Computed values

* MnVO4 (space group No. 74): Boltzmann equation in the hybrid HSE06 (remark: without scattering by spins) lattice thermal conductivity anisotropy ratio κ_max/κ_min at 300 K (BTE, HSE06) 5.01, lowest directional lattice thermal conductivity at 300 K from the Boltzmann transport equation with HSE06 2.67 W/m·K, Tr(κph)/3 at 300 K at the HSE06 level 8.33 W/m·K
* Mg3NiO4 (space group Pm-3m): Boltzmann equation in the hybrid HSE06 (remark: without scattering by spins) lattice thermal conductivity anisotropy ratio κ_max/κ_min at 300 K (BTE, HSE06) 1.00, average lattice thermal conductivity at 300 K from the Boltzmann transport equation (HSE06) 37.68 W/m·K
* Y4CuTe3 (space group No. 65): Boltzmann equation in the hybrid HSE06 (remark: without scattering by electrons; metallic, and in good metals electrons carry most of the heat; the lattice part leaves out scattering by electrons, so may be too high) lattice thermal conductivity anisotropy ratio κ_max/κ_min at 300 K (BTE, HSE06) 1.29, lowest directional lattice thermal conductivity at 300 K from the Boltzmann transport equation with HSE06 6.38 W/m·K, Tr(κph)/3 at 300 K at the HSE06 level 7.42 W/m·K
* Cu2NiSiO5 (space group No. 12): Boltzmann equation in the hybrid HSE06 (remark: without scattering by spins) lattice thermal conductivity anisotropy ratio κ_max/κ_min at 300 K (BTE, HSE06) 2.38, lowest directional lattice thermal conductivity at 300 K from the Boltzmann transport equation with HSE06 3.12 W/m·K, average lattice thermal conductivity at 300 K from the Boltzmann transport equation (HSE06) 4.94 W/m·K, orientation-averaged phonon thermal conductivity at 300 K for a crystallite size of 20 nm, calculated with the HSE06 hybrid functional 2 W/m·K
* La4Sn3 (space group No. 220): Boltzmann equation in the hybrid HSE06 (remark: without scattering by electrons; metallic, and in good metals electrons carry most of the heat; the lattice part leaves out scattering by electrons, so may be too high) lattice thermal conductivity anisotropy ratio κ_max/κ_min at 300 K (BTE, HSE06) 1.00, lowest directional lattice thermal conductivity at 300 K from the Boltzmann transport equation with HSE06 2.06 W/m·K, average lattice thermal conductivity at 300 K from the Boltzmann transport equation (HSE06) 2.06 W/m·K
* Ca3Sn2N2 (space group I4/mmm): Boltzmann equation in the hybrid HSE06 (remark: without scattering by electrons; metallic, and in good metals electrons carry most of the heat; the lattice part leaves out scattering by electrons, so may be too high) lattice thermal conductivity anisotropy ratio κ_max/κ_min at 300 K (BTE, HSE06) 1.41, phonon thermal conductivity κph at 300 K in the direction of poorest heat conduction, calculated with HSE06 2.90 W/m·K, average lattice thermal conductivity at 300 K from the Boltzmann transport equation (HSE06) 3.69 W/m·K
* Y2NS (space group R-3m): Boltzmann equation in the hybrid HSE06 (remark: without scattering by electrons; metallic, and in good metals electrons carry most of the heat; the lattice part leaves out scattering by electrons, so may be too high) lattice thermal conductivity anisotropy ratio κ_max/κ_min at 300 K (BTE, HSE06) 1.00, lowest directional lattice thermal conductivity at 300 K from the Boltzmann transport equation with HSE06 17.43 W/m·K, average lattice thermal conductivity at 300 K from the Boltzmann transport equation (HSE06) 17.47 W/m·K, orientation-averaged phonon thermal conductivity at 300 K for a crystallite size of 20 nm, calculated with the HSE06 hybrid functional 5.2 W/m·K
* AgPbF6 (space group P-1): Boltzmann equation in the hybrid HSE06 (remark: without scattering by spins) lattice thermal conductivity anisotropy ratio κ_max/κ_min at 300 K (BTE, HSE06) 2.46, lowest directional lattice thermal conductivity at 300 K from the Boltzmann transport equation with HSE06 0.80 W/m·K, Tr(κph)/3 at 300 K at the HSE06 level 1.46 W/m·K
* LaCr3(BO3)4 (space group R32): Boltzmann equation in the hybrid HSE06 (remark: without scattering by spins) lattice thermal conductivity anisotropy ratio κ_max/κ_min at 300 K (BTE, HSE06) 1.03, lowest directional lattice thermal conductivity at 300 K from the Boltzmann transport equation with HSE06 8.82 W/m·K, average lattice thermal conductivity at 300 K from the Boltzmann transport equation (HSE06) 8.90 W/m·K
* EuGd2Te4 (space group P2/m): Boltzmann equation in the hybrid HSE06 (remark: without scattering by spins) lattice thermal conductivity anisotropy ratio κ_max/κ_min at 300 K (BTE, HSE06) 1.74, phonon thermal conductivity κph at 300 K in the direction of poorest heat conduction, calculated with HSE06 1.72 W/m·K, average lattice thermal conductivity at 300 K from the Boltzmann transport equation (HSE06) 2.47 W/m·K
* chalcopyrite cadmium silicon diarsenide (space group No. 122): Boltzmann equation in the hybrid HSE06 lattice thermal conductivity anisotropy ratio κ_max/κ_min at 300 K (BTE, HSE06) 1.10, lowest directional lattice thermal conductivity at 300 K from the Boltzmann transport equation with HSE06 7.93 W/m·K, average frequency-normalised phonon broadening at 300 K at the HSE06 level 0.9 %, average lattice thermal conductivity at 300 K from the Boltzmann transport equation (HSE06) 8.45 W/m·K
* CaV4O10 (space group No. 25): Boltzmann equation in the hybrid HSE06 (remark: without scattering by spins) lattice thermal conductivity anisotropy ratio κ_max/κ_min at 300 K (BTE, HSE06) 4.08, lowest directional lattice thermal conductivity at 300 K from the Boltzmann transport equation with HSE06 1.53 W/m·K, Tr(κph)/3 at 300 K at the HSE06 level 3.89 W/m·K
* NpTi2O6 (space group No. 12): Boltzmann equation in the hybrid HSE06 (remark: without scattering by spins) lattice thermal conductivity anisotropy ratio κ_max/κ_min at 300 K (BTE, HSE06) 1.71, lowest directional lattice thermal conductivity at 300 K from the Boltzmann transport equation with HSE06 4.93 W/m·K, Tr(κph)/3 at 300 K at the HSE06 level 6.34 W/m·K
* CrP2O7 (space group P21): Boltzmann equation in the hybrid HSE06 (remark: without scattering by spins) lattice thermal conductivity anisotropy ratio κ_max/κ_min at 300 K (BTE, HSE06) 1.75, lowest directional lattice thermal conductivity at 300 K from the Boltzmann transport equation with HSE06 3.60 W/m·K, Tr(κph)/3 at 300 K at the HSE06 level 4.69 W/m·K
* colquiriite-type LiCaCrF6: Boltzmann equation in the hybrid HSE06 (remark: without scattering by spins) lattice thermal conductivity anisotropy ratio κ_max/κ_min at 300 K (BTE, HSE06) 1.01, lowest directional lattice thermal conductivity at 300 K from the Boltzmann transport equation with HSE06 3.74 W/m·K, Tr(κph)/3 at 300 K at the HSE06 level 3.8 W/m·K
* CdNi2TeO6 (space group No. 146): Boltzmann equation in the hybrid HSE06 (remark: without scattering by spins) lattice thermal conductivity anisotropy ratio κ_max/κ_min at 300 K (BTE, HSE06) 1.06, lowest directional lattice thermal conductivity at 300 K from the Boltzmann transport equation with HSE06 5.42 W/m·K, Tr(κph)/3 at 300 K at the HSE06 level 5.62 W/m·K
* Ba3MoN3 (space group No. 176): Boltzmann equation in the hybrid HSE06 (remark: without scattering by electrons; metallic, and in good metals electrons carry most of the heat; the lattice part leaves out scattering by electrons, so may be too high) lattice thermal conductivity anisotropy ratio κ_max/κ_min at 300 K (BTE, HSE06) 2.34, lowest directional lattice thermal conductivity at 300 K from the Boltzmann transport equation with HSE06 1.42 W/m·K, Tr(κph)/3 at 300 K at the HSE06 level 2.1 W/m·K
* Rb2NaMnF6 (space group I4/mmm): Boltzmann equation in the hybrid HSE06 (remark: without scattering by spins) lattice thermal conductivity anisotropy ratio κ_max/κ_min at 300 K (BTE, HSE06) 1.10, lowest directional lattice thermal conductivity at 300 K from the Boltzmann transport equation with HSE06 1.35 W/m·K, Tr(κph)/3 at 300 K at the HSE06 level 1.4 W/m·K
* ZnNiSi2O6 (space group No. 15): Boltzmann equation in the hybrid HSE06 (remark: without scattering by spins) lattice thermal conductivity anisotropy ratio κ_max/κ_min at 300 K (BTE, HSE06) 2.15, lowest directional lattice thermal conductivity at 300 K from the Boltzmann transport equation with HSE06 4.14 W/m·K, Tr(κph)/3 at 300 K at the HSE06 level 5.78 W/m·K
* HgCrTeO6 (space group No. 15): Boltzmann equation in the hybrid HSE06 (remark: without scattering by spins) lattice thermal conductivity anisotropy ratio κ_max/κ_min at 300 K (BTE, HSE06) 2.78, lowest directional lattice thermal conductivity at 300 K from the Boltzmann transport equation with HSE06 2.67 W/m·K, Tr(κph)/3 at 300 K at the HSE06 level 5.36 W/m·K
* ordered Ge0.125Si0.875 (space group No. 215): Boltzmann equation in the hybrid HSE06 lattice thermal conductivity anisotropy ratio κ_max/κ_min at 300 K (BTE, HSE06) 1.00, lowest directional lattice thermal conductivity at 300 K from the Boltzmann transport equation with HSE06 70.88 W/m·K, average frequency-normalised phonon broadening at 300 K at the HSE06 level 0.3 %, average lattice thermal conductivity at 300 K from the Boltzmann transport equation (HSE06) 70.88 W/m·K
* MoO(PO4) (space group No. 9): Boltzmann equation in the hybrid HSE06 (remark: without scattering by spins) lattice thermal conductivity anisotropy ratio κ_max/κ_min at 300 K (BTE, HSE06) 2.46, lowest directional lattice thermal conductivity at 300 K from the Boltzmann transport equation with HSE06 2.98 W/m·K, average lattice thermal conductivity at 300 K from the Boltzmann transport equation (HSE06) 4.45 W/m·K
* MgHgO2 (space group R-3m): Boltzmann equation in the hybrid HSE06 lattice thermal conductivity anisotropy ratio κ_max/κ_min at 300 K (BTE, HSE06) 1.91, lowest directional lattice thermal conductivity at 300 K from the Boltzmann transport equation with HSE06 13.52 W/m·K, average frequency-normalised phonon broadening at 300 K at the HSE06 level 2.6 %, average lattice thermal conductivity at 300 K from the Boltzmann transport equation (HSE06) 17.63 W/m·K
* CuMn2(PO4)2 (space group No. 2): Boltzmann equation in the hybrid HSE06 (remark: without scattering by spins) lattice thermal conductivity anisotropy ratio κ_max/κ_min at 300 K (BTE, HSE06) 1.63, lowest directional lattice thermal conductivity at 300 K from the Boltzmann transport equation with HSE06 5.09 W/m·K, average lattice thermal conductivity at 300 K from the Boltzmann transport equation (HSE06) 6.77 W/m·K
* Cu3MgV4O14 (space group No. 1): Boltzmann equation in the hybrid HSE06 (remark: without scattering by spins) lattice thermal conductivity anisotropy ratio κ_max/κ_min at 300 K (BTE, HSE06) 2.34, lowest directional lattice thermal conductivity at 300 K from the Boltzmann transport equation with HSE06 1.08 W/m·K, Tr(κph)/3 at 300 K at the HSE06 level 1.93 W/m·K
* BiInO2 (space group No. 194): Boltzmann equation in the hybrid HSE06 (remark: without scattering by electrons; metallic, and in good metals electrons carry most of the heat; the lattice part leaves out scattering by electrons, so may be too high) lattice thermal conductivity anisotropy ratio κ_max/κ_min at 300 K (BTE, HSE06) 1.15, lowest directional lattice thermal conductivity at 300 K from the Boltzmann transport equation with HSE06 5.86 W/m·K, Tr(κph)/3 at 300 K at the HSE06 level 6.46 W/m·K
* LuMoO4 (space group No. 15): Boltzmann equation in the hybrid HSE06 (remark: without scattering by spins) lattice thermal conductivity anisotropy ratio κ_max/κ_min at 300 K (BTE, HSE06) 1.31, phonon thermal conductivity κph at 300 K in the direction of poorest heat conduction, calculated with HSE06 4.42 W/m·K, average lattice thermal conductivity at 300 K from the Boltzmann transport equation (HSE06) 5.25 W/m·K
* Ba3Fe2Ge4O14 (space group C2): Boltzmann equation in the hybrid HSE06 (remark: without scattering by spins) lattice thermal conductivity anisotropy ratio κ_max/κ_min at 300 K (BTE, HSE06) 1.40, phonon thermal conductivity κph at 300 K in the direction of poorest heat conduction, calculated with HSE06 1.78 W/m·K, average lattice thermal conductivity at 300 K from the Boltzmann transport equation (HSE06) 2.04 W/m·K
* LaCrTeO6 (space group No. 163): Boltzmann equation in the hybrid HSE06 (remark: without scattering by spins) lattice thermal conductivity anisotropy ratio κ_max/κ_min at 300 K (BTE, HSE06) 1.42, lowest directional lattice thermal conductivity at 300 K from the Boltzmann transport equation with HSE06 6.51 W/m·K, Tr(κph)/3 at 300 K at the HSE06 level 8.33 W/m·K
* YMoO3 (space group Pnma): Boltzmann equation in the hybrid HSE06 (remark: without scattering by spins) lattice thermal conductivity anisotropy ratio κ_max/κ_min at 300 K (BTE, HSE06) 1.50, lowest directional lattice thermal conductivity at 300 K from the Boltzmann transport equation with HSE06 2.08 W/m·K, average lattice thermal conductivity at 300 K from the Boltzmann transport equation (HSE06) 2.46 W/m·K
* stannite Cu2ZnSiTe4 (space group No. 121): Boltzmann equation in the hybrid HSE06 lattice thermal conductivity anisotropy ratio κ_max/κ_min at 300 K (BTE, HSE06) 1.27, lowest directional lattice thermal conductivity at 300 K from the Boltzmann transport equation with HSE06 6.10 W/m·K, average frequency-normalised phonon broadening at 300 K at the HSE06 level 1.1 %, average lattice thermal conductivity at 300 K from the Boltzmann transport equation (HSE06) 7.20 W/m·K
* MgZn2Te3 (space group No. 9): Boltzmann equation in the hybrid HSE06 lattice thermal conductivity anisotropy ratio κ_max/κ_min at 300 K (BTE, HSE06) 1.10, lowest directional lattice thermal conductivity at 300 K from the Boltzmann transport equation with HSE06 11.61 W/m·K, mean relative phonon linewidth at 300 K (BTE, HSE06) 0.99 %, Tr(κph)/3 at 300 K at the HSE06 level 12.03 W/m·K